Formula  System  Theory  Remark  Result
an O vacancy near the interface of SiO2 on Si0.75Ge0.25(110) strained to Si  3.4 Å into the amorphous SiO2 from interface 2, at a site bonded to 2 Si  DFT-HSE06  one site in one model; a metastable level; the carrier is trapped on other atoms nearby; its rebonding leaves an atom further out short of a bond; this method missed its lab check  transition level above valence band of Si0.75Ge0.25 (+2/+1) 0.18 eV; transition level below conduction band of Si0.75Ge0.25 (+2/+1) 0.72 eV; transition level above valence band of amorphous SiO2 (+2/+1) 4.04 eV; transition level below conduction band of amorphous SiO2 (+2/+1) 3.43 eV
S on Si's site with added H near the interface of pseudomorphic Si0.75Ge0.25 on Si(001)  located in Si0.75Ge0.25, interface 1 at a distance of 3.3 Å  DFT-HSE06  one site in one model; this method missed its lab check  transition level above valence band of Si0.75Ge0.25 (+1/0) 0.85 eV